Computed values

| formula | symmetry | theory | remark | energy of mixing ΔE_mix (reference states: Cr2Ru and Mo2Ru, both in space group Fd-3m) [meV atom⁻¹] |
|---|---|---|---|---|
| Cr-Mo-Ru compound CrMoRu | #74 | DFT-LDA | doubtful: it includes the strain energy of another functional's geometry | 31.23 |